Simulation summary

At the PBEsol level, Ba2LaNbO6 (space group C2/m) shows a lowest optical-branch frequency at the BZ center (negative for an imaginary mode) of 64.30 cm^-1, an average high-frequency dielectric constant of 4.938 and a long-wavelength index of refraction (isotropic average) of 2.222.
At the N12 level, niobium diarsenide (space group C2/m, No. 12) (-3% biaxial strain in the (100) plane) shows a lowest optical-branch frequency at the BZ center (negative for an imaginary mode) of 128.0 cm^-1.
According to CHGNet 0.3.0 (machine-learned potential), Y2ZnIn (space group Fm-3m) (+1.5% biaxial strain in the (110) plane, other dimensions held) has a lowest optical-branch frequency at the BZ center (negative for an imaginary mode) of 44.80 cm^-1.
At the MACE-MPA-0 (machine-learned potential) level, Hf2ZrTiN4 (space group Pmmm) shows a lowest optical-branch frequency at the BZ center (negative for an imaginary mode) of 93.42 cm^-1.